Computed values

1. trigonal Tb2SiCl2 (P-3m1), Cl-site vacancy (V_Cl), in the growth environment that most promotes this defect: r2SCAN+rVV10 with HSE06 band edges formation energy with Fermi level in mid gap 0.91 eV
2. Cu0.254Pt0.746 (Fm-3m), random alloy: DFT-r2SCAN volume 14.5 Å³ per atom